Computed values

Task: estimate the r2SCAN result for Rb2Pd3Te4 [Fmmm].
Answer: total magnetic moment per atom 0.00 μ_B/atom